First-principles data

Calculations on a Ge atom (bonded to 3 Si at 2.37 to 2.41 Å and 1 Ge at 2.44 Å; 3.8 Å from the defect's centre; 4.9 Å into the Si0.5Ge0.5 from the interface) at a Ge vacancy (charge -1; spin moment 1 μB; 2.1 Å into the Si0.5Ge0.5 from the interface) in a stack of Si0.5Ge0.5 biaxially strained to match the underlying Si(001) substrate with HSE06 ΔSCF (remark: atoms' shifts narrowly missed their lab check; one small model of the interface; the mean of any spin-split line) yield a Ge 2p BE shift vs. the same atom without the defect of -0.31 eV.
With r2SCAN ΔSCF on HSE06 geometries, we obtain for a Ge atom (bonded to 3 Si at 2.40 to 2.48 Å; 2.0 Å from the defect's centre; 7.4 Å into the Si0.75Ge0.25 from the Si0.75Ge0.25/SiO2 interface at the channel's lower face) at a Si vacancy (charge -1; spin moment 1 μB; 7.3 Å into the Si0.75Ge0.25 from the Si0.75Ge0.25/SiO2 interface at the channel's upper face) in a stack of HfO2/SiO2 on Si0.75Ge0.25(001) strained to Si (remark: atoms' shifts narrowly missed their lab check; one small model of the interface; the alloy is an ordered stand-in; the mean of any spin-split line) a Ge 2p core-level shift (CLS) from the mean binding energy inside the Si0.75Ge0.25 in the absence of the defect of -0.99 eV.
With r2SCAN ΔSCF, we obtain for Ge on La's site next to Si on La's site in hexagonal La2O3 (P-3m1) (charge 0, atom: Ge with 3 O at 1.90 to 2.11 Å, part of the defect) (remark: such values missed their lab check) a Ge 2p binding energy minus that of germanium substituting for lanthanum in charge state +1 of -1.29 eV, an initial-state component of the Ge 2p XPS chemical shift, referenced to germanium substituting for lanthanum in the +1 charge state of -1.05 eV and a final-state screening term in ΔEB(Ge 2p) relative to Ge_La(q = +1) of -0.24 eV.
With HSE06 ΔSCF on r2SCAN geometries, we obtain for Cu on Si's site in zinc-blende SiGe (F-43m) (an ordered alloy, charge -1, atom: Ge with 1 Cu at 2.31 Å and 3 Si at 2.37 to 2.41 Å, 2.3 Å from the defect) (remark: such values missed their lab check; the ground state's spin is unsure; one k-point can split like atoms by about 0.3 eV) a ΔBE(Ge 2p) vs. defect-free bulk of -1.00 eV.
Calculations on a Ge atom (bonded to 1 H at 1.66 Å and 4 Ge at 2.43 to 2.78 Å; bonded to the added H; 6.8 Å into the Ge from the interface) at interstitial H (charge -1; 7.8 Å into the Ge from the interface) in a stack of GeO2-covered Ge(001) with HSE06 ΔSCF (remark: atoms' shifts narrowly missed their lab check; one small model of the interface) yield a Ge 2p CLS vs. the average BE inside defect-free Ge of -0.49 eV.
Calculations on the As-Sn pair (As_Ge–Sn_Ge) in alpha-Ge (at the measured lattice, charge +1, atom: Ge with 3 Ge at 2.45 to 2.46 Å and 1 As at 2.48 Å, 2.5 Å from the defect) with PBEsol ΔSCF on r2SCAN geometries (remark: such values missed their lab check; one k-point can split like atoms by about 0.3 eV) yield a ΔBE(Ge 2p) vs. defect-free bulk of 0.49 eV.
Calculations on Ge on Al's site next to Mg on Al's site in wurtzite AlN (P63mc) (charge 0, atom: Ge with 4 N at 1.83 to 1.89 Å, part of the defect) with PBEsol ΔSCF on r2SCAN geometries (remark: such values missed their lab check) yield a Ge 2p binding energy minus that of germanium substituting for aluminum in charge state +1 of -0.58 eV.
With r2SCAN ΔSCF, we obtain for the Ge-Ge pair (Ge_Y–Ge_Y) in C-type Y2O3 (charge -2, on the Y site with 6 O at 2.25 to 2.33 Å and the Y site with 6 O at 2.28 Å, atom: Ge with 3 O at 1.86 to 2.10 Å, part of the defect) (remark: such values missed their lab check) a Ge 2p binding energy minus that of germanium substituting for yttrium in charge state +1 of -2.55 eV, an initial-state component of the Ge 2p XPS chemical shift, referenced to germanium substituting for yttrium in the +1 charge state of -2.42 eV and a final-state screening term in ΔEB(Ge 2p) relative to Ge_Y(q = +1) of -0.13 eV.